With vdW-DF-C09, we obtain for Pt$_{3}$Se$_{5}$Te$_{5}$V$_{2}$ in P1 a density of states within about 0.4 eV of the Fermi level of 0.515 states/eV per atom, a spin polarisation near the Fermi level of 45.25 % and a largest spin moment on one atom of 1.325 μB. Calculations on the neutral C vacancy ($\mathrm{V_{C}}$) (next to 2 C) in C$_{3}$GeSi$_{8}$ in Pmm2 (48-site supercell) with LDA yield a density of states within about 0.4 eV of the Fermi level of 0.257 states/eV per atom. Calculations on the neutral Si vacancy ($\mathrm{V_{Si}}$) in SbSi$_{2}$Te$_{3}$Y$_{6}$ in P$\bar{1}$ (36-site supercell) with GGA-PBEsol yield a density of states within about 0.4 eV of the Fermi level of 0.326 states/eV per atom. Calculations on MoPb3O8 in Immm with GGA-PBEsol yield a density of states within about 0.4 eV of the Fermi level of 0.228 states/eV per atom. Calculations on an Au atom occupying a Rh lattice site ($\mathrm{Au_{Rh}}$) in RhSnZr$_{6}$ in Pm$\bar{3}$ (1 out of 4) with TM yield a density of states within about 0.4 eV of the Fermi level of 1.092 states/eV per atom. Calculations on Fe substituting for Co in NbRhCo4 in F-43m (1 in 16) with HSE (remark: doubtful: the cell isn't fully relaxed) yield a density of states within about 0.4 eV of the Fermi level of 0.378 states/eV per atom, a spin polarisation near the Fermi level of -30.06 %, a net spin moment of the cell of 32.35 μB and a largest spin moment on one atom of 3.307 μB. Calculations on a neutral Ni-on-Al antisite (6-fold site) in Ni6ZnAl8 in R-3 (60-atom cell) with r2SCAN+rVV10 yield a density of states within about 0.4 eV of the Fermi level of 0.376 states/eV per atom. Calculations on Fe3As in Pm-3n with r²SCAN yield a density of states within about 0.4 eV of the Fermi level of 0.555 states/eV per atom, a spin polarisation near the Fermi level of -32.28 % and a largest spin moment on one atom of 2.777 μB. With r2SCAN-L, we obtain for a Ti atom occupying a Ta lattice site ($\mathrm{Ti_{Ta}}$) in Al$_{4}$ScTa$_{2}$ in I4/mmm (1 out of 8) a density of states within about 0.4 eV of the Fermi level of 0.512 states/eV per atom. Calculations on an O atom occupying a N lattice site ($\mathrm{O_{N}}$) in GeNZr$_{3}$ in Cmcm (1 out of 6) with HSE yield a density of states within about 0.4 eV of the Fermi level of 0.335 states/eV per atom. Calculations on a neutral Zr-on-Hf antisite in Hf3ZrN in Pm-3m (35-atom cell) with r²SCAN yield a density of states within about 0.4 eV of the Fermi level of 0.799 states/eV per atom. Calculations on CuIr$_{3}$ in P4/mmm with r2SCAN+SOC yield a density of states within about 0.4 eV of the Fermi level of 0.769 states/eV per atom.